Calculated properties

| formula | space group | system | method | result |
|---|---|---|---|---|
| ordered YP0.8Sb0.2 | No. 166 | - | r2SCAN meta-GGA | lattice constant a 4.060 Å; c-axis length 50.73 Å; density 4.749 g/cc; mean nearest-neighbour (NN) spacing 2.855 Å; d_min(Y–first shell) 2.816 Å; maximum distance from Y to its first-shell neighbors 3.079 Å |
| In2ZrC | P63/mmc | - | r2SCAN+SOC | volume per atom 19 A^3/atom |
| Cs4KRbSb2 | No. 189 | lattice parameters set to Cs4RbKBi2 values | HSE06 hybrid DFT | theoretical band gap Eg 0.6 eV |
| Li2SiSO6 | R3 | - | MS2 | average electron effective mass 0.87 m0 |